Crystal  System  Theory  Distance from the Ru atom to its nearest neighbour, O (charge +4) [Å]  Displacement of the Ru atom from the lattice site (charge +4) [Å]  Distance from the Ru atom to its nearest neighbour, O (charge +3) [Å]  Displacement of the Ru atom from the lattice site (charge +3) [Å]  Distance from the Ru atom to its nearest neighbour, O (charge +2) [Å]  Displacement of the Ru atom from the lattice site (charge +2) [Å]
polar orthorhombic ZrO₂  Ru(Zr) center  DD-RSH-CAM  1.72  0.32  1.77  0.27  1.72  0.27